Calculated properties

formula  symmetry  system  method  remark  result
NiSb2  Pa-3  -  SevenNet-0 (machine-learned potential)  -  bulk modulus 95 GPa
YRh2Zn4  P42/mnm  (100) surface, 3.7 Å film  DFT (r2SCAN)  -  mean distance to the nearest neighbour 2.480 Å; distance between the film's outermost nuclei 3.514 Å; shortest distance between two atoms 2.412 Å
Fe1 Ni6 Pd1  P-6m2, #187  V_Ni^{0} center (site 2 of 2), 24-atom cell  hybrid DFT (HSE06)  doubtful: the cells may be in different spin or electronic states, so their differences needn't come from the stated change  density of states within about 0.4 eV of the Fermi level 0.287 states/eV per atom; spin polarisation near the Fermi level -33.60 %; net spin moment of the cell 25.31 μB
(10-10)-oriented Ge2 Ir1 La3 Sn3 surface  P-62m, #189  19.8 Å film  DFT (r2SCAN)  doubtful: the cells may differ in a second way, such as a distortion that only some of them made, so their differences needn't come from the stated change  distance between the film's outermost nuclei 18.40 Å
Al4CO4  Cmc21  Ag substituting for Al (site 1 of 3), 1 in 24  evGW@r²SCAN  -  theoretical gap between filled and empty levels 3.094 eV
(11-20)-oriented Al1 As3 In4 N2 surface  R3m, #160  3.9 Å film  PET-OMat-S (machine-learned potential)  -  surface energy 0.27 J/m²
In2 N8 Sc3 Y3  P2/m, #10  P_N center (next to 1 In, 2 Sc and 3 Y), 1 in 16  HSEsol  -  theoretical widest gap near the Fermi level 1.170 eV; theoretical gap between filled and empty levels 1.170 eV
wurtzite-stannite MgCu2SiSe4  -  Rh_Si center, 1 in 4  PET-OMat-S (machine-learned potential)  -  substitution energy 1.67 eV